According to r²SCAN+U+rVV10, K2FeCl4 in P21 has a computed band gap of 2.98 eV. According to r²SCAN+rVV10, Sr2Se3 in C2/c has a hole mass 19° off the bc-plane normal of 0.65 m₀, a hole effective mass along [010] of 1.5 m₀ and a hole band mass in a direction inclined at 19° to [001] of 3.4 m₀. At the DFT-r2SCAN level, CuRu2(P2O7)2 in P-1 shows a mean atoms-in-molecules (AIM) charge on Cu of 0.88 e, a mean atoms-in-molecules (AIM) charge on Ru of 1.86 e, a mean atoms-in-molecules (AIM) charge on P of 3.88 e and a mean atoms-in-molecules (AIM) charge on O of -1.44 e. At the DFT-r2SCAN level, HfRh5Ga4 in P4/mmm shows a zz component of the Hf electric-field-gradient tensor in its principal axis system of -11.0 ×10²¹ V/m², an electric field gradient asymmetry η at the hafnium nucleus of 0.00, an absolute value of the nuclear quadrupole coupling constant of hafnium of 898 MHz and a max. NQR freq. (Hf) of 192 MHz. At the DFT-r2SCAN level, NbNiRhGa in I-4m2 shows an electronic density of states at the Fermi level N(EF) of 0.16 per eV per atom. According to DFT-r2SCAN, Cs2PbF6 in P-3m1 has a shear modulus of 11.9 GPa, a tensile modulus of 30.6 GPa, a Poisson coefficient of 0.29, a crystallographic density Dx of 5.45 g/cm3, a B of 24.0 GPa and an AU of 0.25. According to DFT-r2SCAN, Zr2VAlN in P4/mmm has a worst-axis ρ0λ of 17.3 ×10⁻¹⁶ Ω m². According to DFT-r2SCAN, TbMo6S8 in R-3 has an electronic density of states at the Fermi level N(EF) of 0.38 per eV per atom.